Computed values

[DFT-HSE06] BaSrZnP2 (1 0 0) (Cmc2_1), 4.2 Å thick film: ionization potential = 2.80 eV
[r²SCAN+rVV10] SiSTe (P2_1/c), nanosheet, 1 ML: ionization potential = 5.93 eV